## A-site-ordered perovskite SrCu<sub>3</sub>Ti<sub>4</sub>O<sub>12</sub>
HSE results
net magnetization: 0.0 μB per atom

## Zr<sub>2</sub>AsTe<sub>2</sub> (space group R-3m)
r²SCAN results
net magnetization: 0.0 μB per atom

## Pb<sub>4</sub>Ir<sub>4</sub>O<sub>13</sub> (space group F-43m)
r²SCAN results
net magnetization: 0.0 μB per atom

## NdAuS<sub>2</sub> (space group R-3m)
r²SCAN+rVV10 results
remark: 4f moments left out
net magnetization: 0.0 μB per atom

## Zn<sub>7</sub>B<sub>36</sub>N<sub>36</sub> (space group Cm)
r²SCAN results
net magnetization: 0.0 μB per atom

## Pb2Zr2O7 (space group Fd-3m)
r²SCAN results
net magnetization: 0.0 μB per atom

## Ta<sub>4</sub>Rh<sub>13</sub>Pt<sub>3</sub> (space group P4/mmm)
r²SCAN results
net magnetization: 0.0 μB per atom

## MgRh<sub>2</sub>Ge<sub>2</sub> (space group P-3m1)
r²SCAN results
net magnetization: 0.0 μB per atom

## Mg<sub>7</sub>Co<sub>2</sub>O<sub>9</sub> (space group Cmmm)
HSE results
net magnetization: 0.0 μB per atom

## Ca2Ni17 (space group R-3m)
r²SCAN results
net magnetization: 0.5 μB per atom

## Rh<sub>6</sub>InAl<sub>4</sub>Sn (space group Pmmm)
r²SCAN results
net magnetization: 0.0 μB per atom

## SmCoGa<sub>5</sub> (space group P4/mmm)
r²SCAN results
remark: 4f moments left out
net magnetization: 0.0 μB per atom

## Ba<sub>7</sub>Ru<sub>8</sub>O<sub>32</sub> (space group P1)
r²SCAN+U results
remark: the magnetic order is undecided
net magnetization: 0.1 μB per atom

## La<sub>2</sub>Y<sub>3</sub>Si<sub>3</sub>C (space group P6<sub>3</sub>/mcm)
r²SCAN results
net magnetization: 0.0 μB per atom

## Ta<sub>2</sub>Nb<sub>3</sub>V<sub>2</sub>B<sub>4</sub>C<sub>4</sub> (space group Immm)
r²SCAN results
net magnetization: 0.0 μB per atom

## Ba<sub>2</sub>PdSi<sub>3</sub> (space group Pmm2)
r²SCAN+rVV10 results
net magnetization: 0.0 μB per atom

## Ta2NiPt3 (space group Pmm2)
r²SCAN results
net magnetization: 0.0 μB per atom

## CsKLiCuTe<sub>2</sub> (space group P-4m2)
HSE06+D3 results
net magnetization: 0.0 μB per atom

## Mg5InAl9Te20 (space group I-4)
r²SCAN+rVV10 results
net magnetization: 0.0 μB per atom

## Li<sub>2</sub>Ni<sub>6</sub>O<sub>7</sub> (space group R-3m)
r²SCAN+U+rVV10 results
net magnetization: 0.0 μB per atom

## NiAsSe (space group Pmn21)
r²SCAN+rVV10 results
net magnetization: 0.0 μB per atom

## Sr<sub>8</sub>Bi<sub>3</sub>AsTe<sub>2</sub> (space group C2)
r²SCAN+rVV10 results
net magnetization: 0.0 μB per atom

## Al<sub>3</sub>C<sub>4</sub> (space group P6<sub>3</sub>/mmc)
r²SCAN results
net magnetization: 0.0 μB per atom

## Hf<sub>3</sub>GeB<sub>4</sub> (space group R-3m)
r²SCAN results
net magnetization: 0.0 μB per atom